Calculations on a N-on-O substitution (N_O) (6-fold site) in HfO₆RuSr₂ [I4/m, No. 87] (x_N = 16.7%) with optB88-vdW yield a density of states within about 0.4 eV of the Fermi level of 0.370 states/eV per atom, a spin polarisation near the Fermi level of 12.93 %, a net spin moment of the cell of 2.016 μB and a largest spin moment on one atom of 1.118 μB.
With rev-vdW-DF2, we obtain for a neutral missing Se atom (v_Se) (next to 3 Mo) in MoNbSe₄ [P-6m2, No. 187] (24-atom supercell) a density of states within about 0.4 eV of the Fermi level of 0.520 states/eV per atom.
Calculations on a Si-on-Al substitution (Si_Al) in fluorite-type Al₂Pt [Fm-3m, No. 225] (1 out of 16) with r2SCAN yield a density of states within about 0.4 eV of the Fermi level of 0.366 states/eV per atom.
Calculations on C substituting for N (next to 2 Mo and 4 Nb) in NbMoN2 [Pmm2] (25% C) with PBE+rVV10L yield a density of states within about 0.4 eV of the Fermi level of 0.256 states/eV per atom.
Calculations on Pt₃Ru₅ [C2, No. 5] with PBE yield a density of states within about 0.4 eV of the Fermi level of 1.086 states/eV per atom.
Calculations on a neutral Pb vacancy in PbGe [F-43m] (32-atom cell) with LDA (remark: doubtful) yield a density of states within about 0.4 eV of the Fermi level of 0.342 states/eV per atom.
Calculations on C15 Al₂Ca with RPBE+D3 yield a density of states within about 0.4 eV of the Fermi level of 0.515 states/eV per atom.
With r2SCAN, we obtain for La₉Pd₅Pt [P1, No. 1] a density of states within about 0.4 eV of the Fermi level of 0.974 states/eV per atom and an energy of mixing from La3Pt2 and La3Pd2 in the R-3 structure of -1.369 meV/atom.
With PBE, we obtain for a neutral missing C atom (v_C) in CGe₅Si₂ [P3m1, No. 156] (32-atom supercell) a density of states within about 0.4 eV of the Fermi level of 0.145 states/eV per atom.
With WC, we obtain for a neutral Nb vacancy in Ta2NbC3 [P-3m1] (24-atom cell) a density of states within about 0.4 eV of the Fermi level of 0.283 states/eV per atom.
With PBEsol, we obtain for Al₄CuIr [I422, No. 97] a density of states within about 0.4 eV of the Fermi level of 0.389 states/eV per atom and a highest zone-centre vibration of the computed cell of 347.9 cm⁻¹.
With GFN1-xTB (tight binding), we obtain for a neutral Sn-on-S antisite (Sn_S) (next to 3 Ti) in S₈SnTi₃ [P-3m1, No. 164] (36-atom supercell) (remark: doubtful: it relaxed to a cell whose proportions differ from the given one's by over 8%) a density of states within about 0.4 eV of the Fermi level of 0.583 states/eV per atom.
With r2SCAN, we obtain for In₃La [Pm-3m, No. 221] a density of states within about 0.4 eV of the Fermi level of 0.408 states/eV per atom.
With optB88-vdW, we obtain for Mo₄NbTa₂ [Fmm2, No. 42] a density of states within about 0.4 eV of the Fermi level of 0.674 states/eV per atom.
Calculations on ordered SnSSe₀.₅Te₀.₅ [P3m1, No. 156] (-0.75% biaxial strain in the (0001) plane, indexed on the ordered cell) with optB88-vdW yield a density of states within about 0.4 eV of the Fermi level of 0.270 states/eV per atom.
Calculations on a neutral Ni-on-Co antisite in CoNiGe2 [Pmn21] (32-atom cell) with PBE yield a density of states within about 0.4 eV of the Fermi level of 0.410 states/eV per atom.
With SCAN, we obtain for CsF₃Na [Pm-3m, No. 221] (remark: doubtful) a density of states within about 0.4 eV of the Fermi level of 1.120 states/eV per atom.
With r2SCAN, we obtain for NbSi₄Ti₂W [Pmm2, No. 25] a density of states within about 0.4 eV of the Fermi level of 0.459 states/eV per atom.
With WC, we obtain for a neutral O vacancy (next to 2 Nb and 1 W) in HfW2NbO8 [P2/m] (24-atom cell) a density of states within about 0.4 eV of the Fermi level of 0.357 states/eV per atom.
With optB88-vdW, we obtain for CdIrTh [P-62m, No. 189] a density of states within about 0.4 eV of the Fermi level of 0.721 states/eV per atom.
Calculations on the (10-10) surface of NW [P6₃mc, No. 186] (slab thickness = 5.0 Å) with PBEsol (remark: doubtful) yield a density of states within about 0.4 eV of the Fermi level of 0.799 states/eV per atom.
With r2SCAN, we obtain for CN₂Zr₃ [I4/mmm, No. 139] a density of states within about 0.4 eV of the Fermi level of 0.252 states/eV per atom.
With PBEsol, we obtain for a neutral missing Y atom (v_Y) (next to 3 Mg and 9 Y) in MgY [P-6m2, No. 187] (24-atom supercell) a density of states within about 0.4 eV of the Fermi level of 0.986 states/eV per atom.
With PBE, we obtain for Pb substituting for Sb in rhombohedral Sb [R-3m] (1 in 32) (remark: doubtful) a density of states within about 0.4 eV of the Fermi level of 0.204 states/eV per atom.
Calculations on a neutral Cu-on-Al antisite (Cu_Al) (next to 8 Al, 1 Cu and 5 Ni) in Al₃CuNi₂ [P4mm, No. 99] (24-atom supercell) with vdW-DF-cx yield a density of states within about 0.4 eV of the Fermi level of 0.360 states/eV per atom.
Calculations on a neutral Sb vacancy in GaSb [I-4m2] (32-atom cell) with LDA yield a density of states within about 0.4 eV of the Fermi level of 0.428 states/eV per atom.
With r2SCAN+rVV10, we obtain for a S-on-Te substitution (S_Te) (site 4 of 4) in Ge₂Ni₁₁Te₄ [P4mm, No. 99] (x_S = 25%) a density of states within about 0.4 eV of the Fermi level of 0.612 states/eV per atom.
With PBE+D3(BJ), we obtain for ordered In₀.₅Ga₀.₅Te [R-3m, No. 166] a density of states within about 0.4 eV of the Fermi level of 0.402 states/eV per atom.
With PBEsol, we obtain for a neutral H interstitial (Hᵢ) in CN₄Nb₃Ta₂ [Cm, No. 8] (30-atom supercell) a density of states within about 0.4 eV of the Fermi level of 0.240 states/eV per atom.
With MS2, we obtain for ordered PdSi₀.₅Ge₀.₅ [Pmc2₁, No. 26] a density of states within about 0.4 eV of the Fermi level of 0.258 states/eV per atom.
Calculations on a Ge-on-Sb substitution (Ge_Sb) (site 1 of 2) in AsGa₃Sb₂ [P3m1, No. 156] (+3% biaxial strain in the (0001) plane (cubic {111}), 1 in 8 substituted) with PBE yield a density of states within about 0.4 eV of the Fermi level of 0.153 states/eV per atom.
With RPBE, we obtain for a Zn-on-Al substitution (Zn_Al) in Al₁₂Nb [Im-3, No. 204] (1 out of 24) a density of states within about 0.4 eV of the Fermi level of 0.486 states/eV per atom.